[r²SCAN + SOC] NaHg2O2I (P6222), free carriers (electrons): Seebeck coefficient at 600 K (doping 1e+18 per cm³) = -493 μV/K, Seebeck coefficient at 600 K (doping 1e+19 per cm³) = -298 μV/K, Seebeck coefficient at 600 K (doping 1e+20 per cm³) = -125 μV/K
[r2SCAN meta-GGA] PrV2O6(IO3) (Pbcm), at 300 K: median speed (heat carriers along the best direction) = 1.9 km/s, median lifetime (heat carriers along the best direction) = 2.3 ps
[r2SCAN meta-GGA] YAgGe (F-43m), T = 600 K: median free path (heat carriers) = 38 nm, median speed (heat carriers) = 2.3 km/s, median lifetime (heat carriers) = 13 ps
[r²SCAN + SOC] YScGe2O7 (C2), holes: Seebeck coefficient at 300 K (doping 1e+18 per cm³) = 658 μV/K, Seebeck coefficient at 300 K (doping 1e+19 per cm³) = 460 μV/K, Seebeck coefficient at 300 K (doping 1e+20 per cm³) = 267 μV/K, Seebeck coefficient at 300 K (doping 1e+21 per cm³) = 110 μV/K
[r2SCAN meta-GGA] KLiSO4 (P63): strongest infrared line = 1115 cm-1, strongest infrared line's intensity = 1520 km/mol, total infrared intensity = 3397 km/mol, highest polar longitudinal frequency = 1202 cm-1
[r²SCAN+rVV10] Ba4HfAs4 (P42/nmc): highest phonon frequency = 242 cm-1, highest longitudinal phonon frequency at gamma = 242 cm-1, mean phonon frequency = 106 cm-1, Debye temperature of the mean phonon frequency = 204 K, widest phonon gap = 72 cm-1, zero point energy = 19.8 meV/atom
[r²SCAN + SOC] CaBe2P2 (P-3m1), free carriers (electrons) (remark: The undoped crystal's own electrons and holes change the coefficient by 10 μV/K or more up to 10¹⁸ per cm³ at 900 K, and the second set's often at heavier doping and lower temperature too. Those values hang on the gap, and on giving electrons and holes the same relaxation time. r2SCAN usually makes a gap too narrow. HSE06 gives these bands a gap of 1.36 eV): Seebeck coefficient at 600 K (doping 1e+18 per cm³) = -683 μV/K, Seebeck coefficient at 600 K (doping 1e+19 per cm³) = -485 μV/K, Seebeck coefficient at 600 K (doping 1e+20 per cm³) = -288 μV/K, Seebeck coefficient at 600 K (doping 1e+21 per cm³) = -103 μV/K
[r2SCAN meta-GGA] Nb2CP (P63/mmc): rms displacement along one axis at 298 K (Nb) = 0.053 Å, rms displacement along one axis at 298 K (C) = 0.063 Å, rms displacement along one axis at 298 K (P) = 0.057 Å